Simulation summary

When C11H13F3O7 (P21) is calculated with hybrid DFT (HSE06), the theoretical E_gap is 6.92 eV. We ran hybrid DFT (HSE06) on Y2H2TeSe (P-3m1) and found that its theoretical E_gap is 2.43 eV. We ran DFT (r2SCAN) on TiPd4Al3 (R-3m) and found that its theoretical E_gap is 0.00 eV. When La3IrSn3Ge2 (P-62m) is calculated with hybrid DFT (HSE06), the theoretical E_gap is 0.00 eV. When ScRu2Si2 (Pbcm) is calculated with DFT (r2SCAN), the theoretical E_gap is 0.00 eV. When Hf4CoNi3 (Pmm2) is calculated with DFT (r2SCAN), the theoretical E_gap is 0.00 eV. When Tl2MoO2F4 (Ama2) is calculated with hybrid DFT (HSE06), the theoretical E_gap is 4.17 eV. We ran DFT (r2SCAN) on BaHf(PO4)2 (P-3) and found that its theoretical E_gap is 5.76 eV. We ran DFT (r2SCAN) on ErRhIn (P-62m) (remark: 4f levels left out) and found that its theoretical E_gap is 0.00 eV. We ran r2SCAN+U on Bi3WO7 (C2) and found that its theoretical E_gap is 1.68 eV. When C3H12CuN2O9S (P-1) is calculated with hybrid DFT (HSE06), the theoretical E_gap is 4.29 eV. We ran hybrid DFT (HSE06) on CsCr(SeO4)2 (P-3) and found that its theoretical E_gap is 4.83 eV. We ran hybrid DFT (HSE06) on Pd2PtGe (P4/mmm) and found that its theoretical E_gap is 0.00 eV. When C13H12Cl2N4OS (P-1) is calculated with hybrid DFT (HSE06), the theoretical E_gap is 3.88 eV. We ran hybrid DFT (HSE06) on NiC4N6 (P42/mnm) and found that its theoretical E_gap is 4.34 eV. We ran hybrid DFT (HSE06) on Li2FeAlO4 (Pc) and found that its theoretical E_gap is 4.79 eV.